Simulation summary

Zr3P (P4_2/n, tetragonal), (411)-oriented surface by r2SCAN => vacuum work function 3.72 eV
NiTi2Te4 (C2/m), (001) surface by r2SCAN => vacuum work function 4.63 eV
TiTa2InB4 (Pmmm, orthorhombic), (001)-oriented surface by r2SCAN => vacuum work function 3.90 eV
CoNi3 (Pmma), (001) surface by r2SCAN => vacuum work function 4.75 eV
LuIr3Ga2 (P6/mmm, hexagonal), (11-21)-oriented surface by PBEsol => vacuum work function 4.64 eV
Lu2Hf2Ti2Ga3N3 (Cmc21), (110) surface by r2SCAN => vacuum work function 3.30 eV
ZrTaB4 (P6/mmm, hexagonal), (10-13)-oriented surface by r2SCAN => vacuum work function 4.06 eV
Hf8Ga4N (P4/mmm, tetragonal), (112)-oriented surface by r2SCAN => vacuum work function 3.77 eV